At the HSE06 hybrid DFT level, Ca₄SiGeO₈ (space group Cmmm) shows a lattice constant a of 5.159 Å, a lattice constant b of 11.69 Å, a lattice constant c of 5.159 Å, a density of 4.152 g/cm³ and a mean distance to the nearest neighbour of 1.950 Å. At the r2SCAN meta-GGA level, LaY₅Bi₆ (space group C2/m) (-0.8% uniaxial strain along [100]) shows a lattice constant a of 7.750 Å, a lattice constant b of 13.56 Å, a lattice constant c of 7.839 Å, a density of 7.858 g/cm³, a mean distance to the nearest neighbour of 3.155 Å and a shortest distance from Y to its first shell of neighbours of 3.123 Å.